Simulation summary

Al4NPSb2 (space group R3m); PET-OMat-S (machine-learned potential) (remark: without LO-TO splitting); top zone-centre optical mode: 661 cm^-1
Cu2AgNi (space group P-3m1); EAM (force field) (remark: without LO-TO splitting); top zone-centre optical mode: 263 cm^-1
TiCl4 (space group C2/c); PBE+D3(BJ) (remark: without LO-TO splitting); top zone-centre optical mode: 442 cm^-1
Sn2RbKO3 (space group R-3m), (0001) in-plane biaxial strain of +1.6%; DFT (LDA) (remark: without LO-TO splitting); top zone-centre optical mode: 693 cm^-1